Calculated properties

When substitutional Y in cubic diamond (C) ([defect] = 1×10²⁰ cm⁻³, q = -1, ignoring scattering from mobile carriers) is calculated with PBEsol (partly with r2SCAN force constants) + T-matrix and Boltzmann transport (remark: the same calculation in r2SCAN missed its lab check on dopants that give free carriers; from a small supercell, whose images affect the defect strongly), the κL (300 K, defect mass perturbation only) is 568 W m⁻¹ K⁻¹ and the LTC at 300 K with the defect modelled solely by changes in interatomic force constants is 480 W m⁻¹ K⁻¹.

We ran HSE06 (partly with r2SCAN force constants) + T-matrix and Boltzmann transport on Hf on In's site in ZnInGaO4 in R3m (ordered model, charge +1, no free-carrier scattering, averaged over directions) (remark: the same calculation in r2SCAN missed its lab check on dopants that give free carriers; the defect's scattering is probably a little low; the real, disordered material conducts heat much less well) and found that its κL at 300 K with 1 × 10¹⁷ defects/cm³ is 25.4 W m⁻¹ K⁻¹, its phononic thermal conductivity at 300 K with 1 × 10¹⁸ defects per cubic centimeter is 25.4 W m⁻¹ K⁻¹, its 300 K lattice thermal conductivity at a defect density of 1E19 cm-3 is 25.0 W m⁻¹ K⁻¹, its kph (300 K, defect conc. 1e20 cm⁻³) is 22.8 W m⁻¹ K⁻¹ and its lattice thermal conductivity (LTC) with 1 × 10^21 defects/cm^3 at T = 300 K is 15.7 W m⁻¹ K⁻¹.

We ran HSE06 (partly with r2SCAN force constants) + T-matrix and Boltzmann transport on N on As's site in zinc-blende InAs in F-43m (neutral, 1e20 defects/cm³) (remark: the same calculation in r2SCAN missed its lab check) and found that its κL (300 K, defect mass perturbation only) is 24.4 W m⁻¹ K⁻¹ and its LTC at 300 K with the defect modelled solely by changes in interatomic force constants is 22.1 W m⁻¹ K⁻¹.

We ran PBEsol (partly with r2SCAN force constants) + T-matrix and Boltzmann transport on the O interstitial in AlN ([defect] = 1×10²⁰ cm⁻³, q = -2, ignoring scattering from mobile carriers) (remark: the same calculation in r2SCAN missed its lab check on dopants that give free carriers; the defect's scattering is probably a little low) and found that its lattice thermal conductivity perpendicular to the c axis at 300 K is 100 W m⁻¹ K⁻¹ and its lattice contribution to the thermal conductivity in the c direction at 300 K is 102 W m⁻¹ K⁻¹.